Computed values

Q: What does r²SCANh give for monoclinic Lu2MgTiO6 (#8)?
A: The total magnetic moment per atom is 0.00 μB per atom.

Q: What does r²SCAN+U give for monoclinic NiMnF4 (#13)?
A: The crystallographic density D_x is 4.41 g/cc and the ΔE vs. competing phases is 5 meV/atom.

Task: estimate the r2SCAN meta-GGA result for CdCoVO4 (Imma).
Answer: maximum atomic magnetic moment μ_max 2.53 μ_B and spontaneous magnetization 0.00 T

Q: What does r2SCAN meta-GGA give for monoclinic K3CaMgSbO6 (#5)?
A: The volume is 14.1 Å3/atom.

Task: estimate the r2SCAN meta-GGA result for TmAg4Zn (R3m).
Answer: volume 18.3 Å3/atom

Measurements on ZrCl3 (phase not stated) find a density of 3 g/cm³ (291 K).
Task: estimate the r²SCAN+D4 result for monoclinic ZrCl3 (zirconium trichloride) (#12).
Answer: crystallographic density D_x 3.14 g/cc and ΔE vs. competing phases 4 meV/atom

Q: What does HSE06 hybrid DFT give for monoclinic K2CoO3 (#12)?
A: The volume is 17.5 Å3/atom.

Task: estimate the GGA-PBE result for cubic Ti6RhSb (#200).
Answer: volume 16.8 Å3/atom

Experimentally, SrRuO3 (orthorhombic perovskite, Pnma) has a density of 6.518 g/cm³.
Task: estimate the r2SCAN meta-GGA result for cubic SRO (#221).
Answer: crystallographic density D_x 6.43 g/cc, ΔE vs. competing phases 26 meV/atom, cohesive energy E_c 5.35 eV atom⁻¹ and density of states at the Fermi level 0.23 per eV per atom

Q: What does GGA-PBEsol give for orthorhombic TiH (titanium monohydride) (#62)?
A: The crystallographic density D_x is 4.30 g/cc and the density of states at the Fermi level is 0.72 per eV per atom.

Q: What does r2SCAN meta-GGA give for natisite-type lithium titanium silicate?
A: The bulk modulus is 114 GPa.

Q: What does HSE06 hybrid DFT give for triclinic Fe3Cr7O16 (#1)?
A: The ΔH_f is -2.04 eV atom⁻¹.

Task: estimate the r2SCAN meta-GGA result for MgPtF6 (R-3).
Answer: crystallographic density D_x 5.65 g/cc, ΔE vs. competing phases -85 meV/atom and cohesive energy E_c 4.01 eV atom⁻¹

Task: estimate the r2SCAN meta-GGA result for half-Heusler VRuSb.
Answer: crystallographic density D_x 8.39 g/cc, ΔE vs. competing phases 14 meV/atom and cohesive energy E_c 4.82 eV atom⁻¹

Task: estimate the r²SCAN+rVV10 result for tetragonal Rb5K4I9 (#83).
Answer: ΔH_f -1.64 eV atom⁻¹

Q: What does TASK give for tetragonal LiBC2N4 (#122)?
A: The calculated TASK band gap indirectness (E_dir − E_g) is 0.14 eV.

Q: What does r2SCAN meta-GGA give for rhombohedral SrPd2Tl (#166) (nonmagnetic calculation)?
A: The crystallographic density D_x is 8.63 g/cc, the cohesive energy E_c is 3.55 eV atom⁻¹ and the density of states at the Fermi level is 0.45 per eV per atom.

Task: estimate the r2SCAN meta-GGA result for W3ReB4 (Pmm2).
Answer: ΔH_f -0.29 eV atom⁻¹

Task: estimate the r2SCAN meta-GGA result for orthorhombic Re6BeB2 (#70).
Answer: volume 11.7 Å3/atom

Q: What does r²SCAN+rVV10 give for orthorhombic Ba2Ag2BeS4 (#70)?
A: The ΔH_f is -1.34 eV atom⁻¹.

Task: estimate the r²SCAN+rVV10 result for tetragonal CaMnBi2 (#129).
Answer: ΔH_f -0.52 eV atom⁻¹

Q: What does GGA-PBEsol give for Pb3Mo2F12 (P-6)?
A: The calculated E_gap is 1.77 eV.

Q: What does r2SCAN meta-GGA give for tetragonal CuAlSi2N4 (#82)?
A: The ΔH_f is -1.07 eV atom⁻¹.

Task: estimate the HSE06 hybrid DFT result for tetragonal sodium borohydride (#137).
Answer: calculated E_gap 7.59 eV

Task: estimate the r2SCAN meta-GGA result for TlAgHg2Te4 (I-42m).
Answer: total magnetic moment per atom 0.00 μB per atom

Task: estimate the r2SCAN meta-GGA result for monoclinic AgInSn2S6 (#15).
Answer: volume 23.3 Å3/atom

Q: What does r2SCAN meta-GGA give for LaBiAl2O6 (Pmc21)?
A: The crystallographic density D_x is 7.52 g/cc, the ΔE vs. competing phases is 34 meV/atom and the cohesive energy E_c is 5.98 eV atom⁻¹.

Task: estimate the r²SCAN+U result for tetragonal Cs2CrF4 (#123).
Answer: crystallographic density D_x 3.76 g/cc

Task: estimate the r2SCAN meta-GGA result for tetragonal Sc2IrIn8 (#123).
Answer: crystallographic density D_x 8.15 g/cc, ΔE vs. competing phases -16 meV/atom, cohesive energy E_c 3.52 eV atom⁻¹ and density of states at the Fermi level 0.37 per eV per atom

Task: estimate the r2SCAN meta-GGA result for CsCl-type nickel beryllide.
Answer: ΔH_f -0.46 eV atom⁻¹

Task: estimate the r²SCAN+U result for MnCr2O8 (Pnnm) (element: Li).
Answer: mean binding energy of lithium in the interstices 4.36 eV atom⁻¹, mean lithium intercalation potential 4.36 V, volumetric strain ΔV/V_0 due to filling with Li -3.6 %, number of Li atoms inserted per formula unit 1 and energy of the Li-filled structure relative to competing phases 14 meV/atom

Q: What does PBE0 give for orthorhombic Ac2MgSiO6 (#36)?
A: The PBE0 band gap is 6.19 eV.